stannite-type Cu2HgSiTe4, point defect Pd_Cu, 1 in 8; r2SCAN meta-GGA; substitution energy: 0.30 eV
Sr2LaCoMnO7 (I4mm, tetragonal), point defect N_O (next to 1 Co and 1 Mn), 1 in 28; HSE06 hybrid DFT (remark: doubtful: it includes the strain energy of another functional's geometry); substitution energy: 4.94 eV
Rb2NbBr2I4 (C2/m, monoclinic), point defect Se_I (3-fold site), 1 in 16; HSE06 hybrid DFT (remark: doubtful: it includes the strain energy of another functional's geometry); substitution energy: -0.16 eV
LaScNiS3 (P21/m), P substituting for S (4-fold site), 1 in 12; DFT-LDA (remark: doubtful: it includes the strain energy of another functional's geometry); substitution energy: 1.20 eV